DFT results

compound  symmetry  case  functional  remark  result
Y2GeO5  C2/c  -0.8% equibiaxial strain in (001)  PBE  -  strain energy per atom 1.213 meV atom⁻¹; mean biaxial stress (tension positive) -1.543 GPa
HfZrCN  Cm  -  TPSS  -  N(E) within ~0.4 eV of E_F 0.238 states/eV per atom
Ca2ZnGe3H2  Pm  +1.6% equibiaxial strain in (100)  PBEsol  -  N(E) within ~0.2 eV of E_F 0.044 states/eV per atom; strain energy per atom 4.125 meV atom⁻¹; mean biaxial stress (tension positive) 2.262 GPa
ordered In0.25Ga0.75Te  P3m1  -  SevenNet-l3i5+D3(BJ) (machine-learned potential)  without LO-TO splitting  maximum zone-center phonon frequency (no LO-TO splitting) 255 cm⁻¹
TiNbRu4IrAl3  Amm2  -  r²SCAN  -  first-shell Ti bond distance (max.) 3.247 angstrom
Lu3ZrN4  Pm-3m  -  r²SCAN  -  cell volume per atom 12.8 Å3/atom
L12 FePd3  -  -  PET-OMat-S (machine-learned potential)  without LO-TO splitting  maximum zone-center phonon frequency (no LO-TO splitting) 207 cm⁻¹
In2AlAs2Sb  P3m1  under 6 GPa pressure  PBEsol  -  a 4.178 angstrom; cell parameter along the c axis 10.29 angstrom; calculated density 5.637 g/cm3; mean distance to the closest neighbouring atom 2.512 angstrom; shortest center-to-vertex distance in the In coordination polyhedron 2.562 angstrom; first-shell In bond distance (max.) 2.716 angstrom